Computed values

Zr2Ti (Cmcm) was studied in r2SCAN, where its shortest Zr–Ti bond length equals 2.99 Å and its nearest-neighbour Zr–Zr distance equals 3.11 Å.
cubic HfZrFeCo (F-43m) was studied in r2SCAN, where its shortest Hf–Co bond length equals 2.75 Å and its shortest Zr–Fe bond length equals 2.75 Å.
Within r2SCAN, monoclinic LiCaMoO4Cl (P21/m) is found to have a shortest Mo–O bond length of 1.75 Å, a shortest Li–O bond length of 2.07 Å, a shortest Ca–O bond length of 2.26 Å and a shortest Li–Cl bond length of 2.62 Å.
Within r2SCAN, orthorhombic Sr2CoB10 (Pbam) is found to have a nearest-neighbour B–B distance of 1.73 Å, a shortest Co–B bond length of 2.10 Å and a shortest Sr–B bond length of 2.93 Å.
orthorhombic BaPdThSe3 (Cmcm) was studied in r²SCAN+rVV10, where its shortest Pd–Se bond length equals 2.59 Å, its shortest Th–Se bond length equals 2.89 Å and its shortest Ba–Se bond length equals 3.20 Å.
tetragonal Hf4ON (I41md) was studied in r2SCAN, where its shortest Hf–N bond length equals 2.20 Å and its shortest Hf–O bond length equals 2.20 Å.
Within r2SCAN, orthorhombic CrRuAs2 (Pmn21) is found to have a shortest Cr–As bond length of 2.45 Å and a shortest Ru–As bond length of 2.47 Å.
SrCaB12 (Fm-3m) was studied in r2SCAN, where its nearest-neighbour B–B distance equals 1.69 Å, its shortest Ca–B bond length equals 3.06 Å and its shortest Sr–B bond length equals 3.06 Å.
Within r2SCAN, tetragonal SrMgAu2Sn (I-4m2) is found to have a nearest-neighbour Au–Au distance of 2.75 Å, a shortest Au–Sn bond length of 2.78 Å, a shortest Mg–Au bond length of 2.78 Å and a shortest Sr–Au bond length of 3.45 Å.
Within r²SCAN+U, rhombohedral YUCl6 (R-3) is found to have a shortest Y–Cl bond length of 2.65 Å and a shortest U–Cl bond length of 2.78 Å.
tetragonal Mg12InSn3 (P4/mmm) was studied in r2SCAN, where its shortest Mg–In bond length equals 3.15 Å, its nearest-neighbour Mg–Mg distance equals 3.15 Å and its shortest Mg–Sn bond length equals 3.15 Å.
Within r2SCAN, Ti8FeAg3 (P4/mmm) is found to have a shortest Ti–Fe bond length of 2.55 Å, a nearest-neighbour Ti–Ti distance of 2.79 Å and a shortest Ti–Ag bond length of 2.91 Å.
InSn4Bi (C2/m) was studied in r2SCAN, where its shortest Sn–Bi bond length equals 3.10 Å, its nearest-neighbour Sn–Sn distance equals 3.10 Å and its nearest-neighbour In–In distance equals 3.14 Å.
monoclinic TbAg2O4 (C2/c) was studied in r2SCAN, where its shortest Ag–O bond length equals 2.00 Å and its shortest Tb–O bond length equals 2.38 Å.
La4SeBr5 (C2/m) was studied in r²SCAN+rVV10, where its shortest La–Se bond length equals 2.85 Å and its shortest La–Br bond length equals 3.05 Å.
triclinic C22H26F6N6O8PtS2 (P-1) was studied in r²SCAN+rVV10, where its shortest O–S bond length equals 1.45 Å and its shortest N–Pt bond length equals 1.99 Å.
monoclinic LiMnAlH6 (P21/c) was studied in r2SCAN, where its shortest Mn–H bond length equals 1.62 Å, its shortest Al–H bond length equals 1.77 Å and its shortest Li–H bond length equals 1.92 Å.
ZrS2 (C2/m) was studied in r2SCAN, where its shortest Zr–S bond length equals 2.54 Å.
monoclinic Ta3Nb7 (C2/m) was studied in r2SCAN, where its nearest-neighbour Nb–Nb distance equals 2.84 Å and its shortest Ta–Nb bond length equals 2.84 Å.
Within r²SCAN+U+rVV10, Fe2O(SO4)2·7H2O (P-1) is found to have a shortest H–O bond length of 0.97 Å, a shortest S–O bond length of 1.45 Å and a shortest Fe–O bond length of 1.89 Å.
Within r2SCAN, tetragonal Mg3Pt12Sn (P4/mmm) is found to have a shortest Mg–Pt bond length of 2.77 Å, a nearest-neighbour Pt–Pt distance of 2.77 Å and a shortest Pt–Sn bond length of 2.79 Å.
Within r2SCAN, La2PtCu3Sn4 (P-4m2) is found to have a shortest Cu–Sn bond length of 2.55 Å, a shortest Pt–Sn bond length of 2.65 Å and a shortest La–Pt bond length of 3.40 Å.
Within r²SCAN+rVV10, Y6Sb3As2Te (C2/m) is found to have a shortest Y–As bond length of 2.92 Å, a shortest Y–Sb bond length of 2.99 Å and a shortest Y–Te bond length of 3.07 Å.
monoclinic Na2Mg2WO6 (C2/m) was studied in r2SCAN, where its shortest W–O bond length equals 1.93 Å, its shortest Mg–O bond length equals 2.07 Å and its shortest Na–O bond length equals 2.39 Å.
C24H22CuN4O8 (P-1) was studied in r²SCAN+rVV10, where its shortest N–Cu bond length equals 1.95 Å.
Within r²SCAN+rVV10, CeScI4 (P2/m) is found to have a shortest Sc–I bond length of 2.97 Å and a shortest Ce–I bond length of 3.18 Å.
Within r2SCAN, orthorhombic Ti2InAl (Pmmn) is found to have a nearest-neighbour Ti–Ti distance of 2.83 Å, a shortest Ti–Al bond length of 2.85 Å and a shortest In–Al bond length of 2.89 Å.
tetragonal PrCoGe3 (I4mm) was studied in r2SCAN, where its shortest Co–Ge bond length equals 2.28 Å and its shortest Pr–Ge bond length equals 3.12 Å.
MgFe11O18 (P1) was studied in r²SCAN+U, where its shortest Fe–O bond length equals 1.88 Å and its shortest Mg–O bond length equals 2.00 Å.
monoclinic Cs2RbHoCl6 (P21/c) was studied in r²SCAN+rVV10, where its shortest Ho–Cl bond length equals 2.61 Å, its shortest Rb–Cl bond length equals 3.13 Å and its shortest Cs–Cl bond length equals 3.45 Å.
Within r2SCAN, tetragonal Pt2PdIn (P4/mmm) is found to have a shortest Pd–In bond length of 2.82 Å and a nearest-neighbour Pt–Pt distance of 2.82 Å.
LaPd3Al2 (P6/mmm) was studied in r2SCAN, where its shortest Pd–Al bond length equals 2.56 Å and its shortest La–Al bond length equals 3.27 Å.